Ni7 Si1 in P4/mmm
functional: DFT (r2SCAN)
mean formation energy of a set of vacancies: 1.32 eV

PbGe8Si7S32 in P-4
functional: r2SCANh
formation energy: -0.54 eV/atom

Ba1 Fe8 O24 Sr11 in P4mm
functional: r2SCAN+U
formation energy: -2.54 eV/atom

Ge1 Hg4 Mg11 Te16 in C222
functional: HSEsol
formation energy: -0.73 eV/atom

Ni1 S1 in P4$_2$/m, slab: large
functional: DFT (r2SCAN)
remark: +1.07 eV on another face
difference in adsorption energies (H minus S) at the r²SCAN level: -0.07 eV

Cu1 S6 Zr3 in P31m
functional: DFT (r2SCAN)
shear modulus G: 32 GPa
Young's modulus: 80 GPa

Bi1 Ge1 O6 Ta1(2$\bar{1}$$\bar{1}$2) in P312
functional: DFT (r2SCAN)
E$_{surf}$: 0.81 J/m²

CsBaTa3Ru8In2Sn5 in P-4m2
functional: r2SCAN+rVV10
volume per atom: 23.0 Å3/atom

Ba1 Cl2 O1 Sr1 in C2/m
functional: DFT (r2SCAN)
volume per atom: 26.9 Å3/atom

Ag1 La1 Pb2(2 2 1) in P4/mmm
functional: DFT (r2SCAN)
work function Φ: 3.31 eV

Al1 Cu1 P4 Sn2 in I$\bar{4}$
functional: r2SCAN+rVV10
volume per atom: 21.8 Å3/atom

Ir1 Ni1 Sb1(10$\bar{1}$3) in P6$_3$/mmc, without spin polarization
functional: DFT (r2SCAN)
E$_{surf}$: 0.44 J/m²

Hg6Cd11SnSe6S12 in P1
functional: DD-r2SCANH with spin-orbit coupling
calculated band gap: 1.27 eV

Cs1 O20 Rb3 Ti6 Y4 in P1
functional: DFT (r2SCAN)
incompressibility: 70 GPa

Cu4 Pd12 S7 in I$\bar{4}$3m
functional: DFT (r2SCAN)
formation energy: -0.32 eV/atom

Bi3AsSe3 in P21/m
functional: HSEsol
volume per atom: 29.2 Å3/atom

B1 N1 Ti2(10$\bar{1}$3) in P$\bar{3}$m1
functional: DFT (r2SCAN)
E$_{surf}$: 1.95 J/m²

S1 Te1 Th1 in Pnma
functional: hybrid DFT (HSE06)
calculated band gap: 0.77 eV

S2 Sc5 Se6 in P4$_3$32
functional: r2SCAN+rVV10
volume per atom: 23.8 Å3/atom

Al2 B1 Ca2 Ru2(0 0 1) in I4/mmm
functional: DFT-PBEsol
work function Φ: 2.83 eV

Al6 Ge1 Os4 Zn1(0 0 1) in P2
functional: DFT (r2SCAN)
E$_{surf}$: 2.41 J/m²

Cu1 N2 O6 in Cmc2$_1$
functional: r2SCAN+U+rVV10
incompressibility: 23 GPa

Ni1 Pt1 W1 in C2/c
functional: DFT (r2SCAN)
incompressibility: 293 GPa

Ta3WNi2N in I41/amd, (213) surface, no spin
functional: DFT (r2SCAN)
E$_{surf}$: 3.14 J/m²

Sc2TeO6 in P321, neutral O vacancy, O-rich
functional: DFT (r2SCAN)
formation enthalpy: 3.47 eV

KZr2O2N in P63mc
functional: DFT (r2SCAN)
density ρ: 5.50 g/cc
energy relative to competing phases: 48 meV atom⁻¹
cohesive energy of the solid: 6.26 eV/atom

C6 Ni60 Y11 in Im$\bar{3}$m
functional: DFT (r2SCAN)
net spin moment: 0.14 μB/atom

F12 Ga5 H6 O6 Tl1 in P$\bar{1}$
functional: DFT (r2SCAN)
net spin moment: 0.00 μB/atom

Cs5Th4Ir12Si8B4 in Cmmm, (010) surface
functional: r2SCAN+rVV10
E$_{surf}$: 0.10 J/m²

C1 N1 V2 in P6$_3$/mmc
functional: DFT (r2SCAN)
formation energy: -0.91 eV/atom

Ca7 O16 Pd1 Zn8(0 3 1) in Pmn2$_1$
functional: DFT (r2SCAN)
remark: may be polar
E$_{surf}$: 1.15 J/m²

Bi2 Mg5 Te2 in P$\bar{4}$m2
functional: r2SCAN+rVV10
density ρ: 4.60 g/cc
energy relative to competing phases: 17 meV atom⁻¹
cohesive energy of the solid: 2.74 eV/atom